Crystal  System  Functional  Remark  Result
a free-standing (100) film of 6 cation layers cut from monoclinic (P21/c) Hf0.5Zr0.5O2  Hf and Zr in alternate planes, with 2 H2O taken up on each face per 27 Å² cell  HSE06 on r²SCAN+rVV10 geometries  this method missed its lab check; sensitive to the arrangement of H; the k-mesh can miss a band edge  ionisation energy (from the bulk band edge, mean of both faces) 7.50 eV
a free-standing (100) film of 8 cation layers cut from tetragonal (P42/nmc) HfO2  indexed on a 3.6 × 3.6 × 5.2 Å cell, with 1 × (O added as a peroxide) on each face per 37 Å² cell  r²SCAN+rVV10  not checked against measurements; it may have no barrier to the lower form; only metastable; the k-mesh can miss a band edge  ionisation energy (mean of both faces) 6.41 eV; electron affinity (mean of both faces) 2.35 eV; theoretical band gap (counting any surface states) 4.06 eV
freestanding (100)-oriented antipolar Pbca ZrO₂ thin film with a thickness of 6 cation layers  Miller indices refer to a 10.1 × 5.3 × 5.1 Å cell, 1 O per 27 Å² cell on each surface replaced by 2 F each  r²SCAN+rVV10  not checked against measurements; the k-mesh can miss a band edge  ionisation energy (mean of both faces) 8.98 eV; electron affinity (mean of both faces) 4.58 eV; theoretical band gap (counting any surface states) 4.40 eV